compound & space group & case & method & remark & result \\
\hline
monoclinic ZrO2 & P21/c & Cl on O's site next to N on O's site, charge +1, spin 1/2, on the O site with 3 Zr at a mean 2.09 Å and the O site with 3 Zr at a mean 2.09 Å, about C1 symmetry, nucleus: Zr with 6 O at 2.06 to 2.30 Å and 1 N at 2.16 Å, 2.16 Å from the atom with the most spin & hybrid DFT (HSE06) & this charge is never the stable one; the isotropic part is numerically unsure by about 3 MHz; the isotropic part lacks core polarization & principal ⁹¹Zr hyperfine value (smallest in size) 8.85 MHz; principal ⁹¹Zr hyperfine value (middle in size) 13.9 MHz; principal ⁹¹Zr hyperfine value (largest in size) 14.7 MHz \\
cubic Al1 Rh1 & Pm-3m, #221 & Nb diffusion by exchange with a vacancy, substitutional on the Al site, paired with V_Al & optB86b-vdW on r2SCAN geometries & not checked against measurements & solute-vacancy binding energy (positive if they attract) 0.15 eV \\
the aqueous oxidation of the Si-Si bond of Si(OH)3-SiH2CH3 (a cluster model of carbon-doped silicon) by peracetic acid & - & 3 further explicit waters, etchant at 1 mol/L, multistep oxidation & r2SCAN-D4/SMD//B3LYP-D4 & this method missed its lab check & Gibbs energy barrier at 25 °C (largest rise from the reactants or any minimum reached first) 63.4 kJ/mol; log10 of the Eyring rate per bond in s⁻¹ (25 °C, 1 mol/L of etchant) 1.7 \\
α-Al2O3 & - & interstitial H atom paired with Zr incorporated on the Al sublattice, charge +1, spin 1/2, about C1 symmetry, nucleus: Zr with 1 H at 1.93 Å and 6 O at 1.99 to 2.14 Å, part of the defect, 1.93 Å from the atom with the most spin & hybrid DFT (HSE06) & this charge is never the stable one; the isotropic part is numerically unsure by about 3 MHz; the isotropic part lacks core polarization & principal ⁹¹Zr hyperfine value (smallest in size) -35.6 MHz; principal ⁹¹Zr hyperfine value (middle in size) -39.2 MHz; principal ⁹¹Zr hyperfine value (largest in size) -98.5 MHz \\
α-cristobalite SiO2(101) with 4.9 single silanols per nm² & - & intact adsorbed SiH2(NMe2)2, coverage 0.61 per nm² & r2SCAN on r2SCAN+rVV10 geometries & - & shift of the vacuum level by the adsorbate (relative to the adsorbate-free surface) -0.83 eV \\
regular Si-Si bond with added H and OH near the interface of Si4O5N2 on Si(001) & - & 1.0 Å from interface 1 on the Si side & HISS & one site in one model; shallow levels aren't counted; a lower structure may be missing & stable charge across the gap of Si 0.00 e \\
short-circuited metal/insulator/metal stack of monoclinic P21/c ZrO2(001) with N-terminated TiN(111) contacts on both sides & - & 8 cation planes thick, clamped to the polar phase's lattice, twofold axis a along the polar phase's long axis, rock-salt TiN strained to fit the film, abrupt single-domain model, at the wider of its two interfaces & r2SCAN+rVV10 & not checked against measurements; the film didn't stay uniform, so its phase and any polarization are only the starting ones; an electrode reconstructed; the film reconstructed here & areal density of contacts from the film's O to the electrode's Ti 5.0 per nm²; shortest length of contacts from the film's O to the electrode's Ti 1.84 Å; mean length of contacts from the film's O to the electrode's Ti 1.93 Å; areal density of contacts from the film's Zr to the electrode's N 5.0 per nm²; shortest length of contacts from the film's Zr to the electrode's N 2.20 Å; mean length of contacts from the film's Zr to the electrode's N 2.43 Å \\
rutile SnO2 & P42/mnm & Pd on Sn's site, charge -1, spin 1/2, about C2h symmetry, nucleus: Sn with 6 O at 2.05 to 2.08 Å, 3.69 Å from the atom with the most spin, mean of 4 alike & PBEsol on HSE06 geometries & - & net spin on the atom (in its Voronoi cell) 0.003 electrons \\
a-InGaZnO (In:Ga:Zn = 2:1:1) & - & Ga atom (with a share of the trapped electrons; neighbours O at 1.85, 1.90 and 1.90 Å; nearest metal Ga at 2.43 Å; 1.11 Å from the defect) at an O vacancy (charge 0; the missing O was bonded to 1 In and 2 Ga; nearest metals Ga at 1.1 Å, Ga at 1.7 Å, In at 2.6 Å, In at 3.0 Å and Zn at 3.3 Å) & HSE06 on r2SCAN geometries & such values missed their lab check; a learned potential made the glass & quadrupole coupling C_Q of ⁷¹Ga 27.8 MHz; field-gradient asymmetry η 0.64 \\
non-polar orthorhombic Hf0.5Zr0.5O2 (space group Pbcn) doped with 12.5 cat.% Ti & - & lattice-matched to the polar phase's (111) plane under +2% biaxial strain, own minimum-energy orientation, cation disorder from a single Hf14Zr14Ti4O64 SQS & DFT (r2SCAN) & not checked against measurements & shortest edge of the pseudocubic cell 4.988 Å; middle edge of the pseudocubic cell 5.168 Å; longest edge of the pseudocubic cell 5.542 Å \\
h-BN & P63/mmc, #194 & N antisite on the B site paired with a N antisite on the B site, at the measured lattice, charge -1, spin 1/2, about C1 symmetry, nucleus: B with 3 N at 1.43 to 1.44 Å, 2.43 Å from the atom with the most spin & r2SCAN on HSE06 geometries & a lower, rearranged state exists; in a test radical the isotropic part was over 25% off the all-electron value & isotropic ¹¹B hyperfine coupling a 14.3 MHz; axial ¹¹B hyperfine coupling b (A∥ = a + 2b) 1.92 MHz \\
ZB GaAs & - & Si incorporated on the Ga sublattice paired with N incorporated on the As sublattice, charge -1, Cs symmetry, local vibrational mode: the 3rd highest of 5 & DFT (r2SCAN) & - & harmonic wavenumber 334 cm-1; harmonic wavenumber (64-site cell, one k-point) 342 cm-1; harmonic wavenumber (¹⁵N in place of ¹⁴N at the defect's N) 332 cm-1; harmonic wavenumber (³⁰Si in place of ²⁸Si at the defect's Si) 329 cm-1 \\